First-principles data

- monoclinic HfO$_{2}$ (P2$_{1}$/c), Ca$_\text{Hf}$, net spin 1 μB at charge -1 and 0 μB at charge -2: HISS (remark: one charge is never the lowest (negative U); from an extrapolated curve; such values missed their lab check) relaxation energy (charge -1, from the geometry of charge -2) 1.41 eV, Huang Rhys factor (charge -1, from the geometry of charge -2) 41